formula  space group  method  result
Sc$_{2}$GeO$_{5}$  C2/c  r2SCAN  mean Sc–neighbor distance (6 nearest neighbors) 2.117 angstrom
LuScTa$_{2}$O$_{8}$  P2  r2SCAN  mean Sc–neighbor distance (6 nearest neighbors) 2.143 angstrom; mean Lu–neighbor distance (6 nearest neighbors) 2.217 angstrom
YScAlIn3Te6  C2  r2SCAN  mean Sc–neighbor distance (6 nearest neighbors) 2.970 angstrom; mean Al–neighbor distance (6 nearest neighbors) 2.866 angstrom
Y$_{5}$ScAs$_{3}$Te$_{3}$  Cm  r2SCAN  mean Sc–neighbor distance (6 nearest neighbors) 2.924 angstrom; mean Y–neighbor distance (6 nearest neighbors) 2.995 angstrom
Y2Sc3SiTe5  C2/m  r2SCAN  mean Sc–neighbor distance (6 nearest neighbors) 2.947 angstrom; mean Y–neighbor distance (6 nearest neighbors) 2.994 angstrom
LuSc$_{3}$C$_{2}$F$_{4}$  Cm  HSE06  mean Sc–neighbor distance (6 nearest neighbors) 2.252 angstrom; mean Lu–neighbor distance (6 nearest neighbors) 2.323 angstrom
Y3Sc2SiTe5  C2/m  r2SCAN  mean Sc–neighbor distance (6 nearest neighbors) 2.971 angstrom; mean Y–neighbor distance (6 nearest neighbors) 3.013 angstrom
Sc$_{6}$P$_{2}$As$_{3}$Sb  C2/m  r2SCAN  mean Sc–neighbor distance (6 nearest neighbors) 2.749 angstrom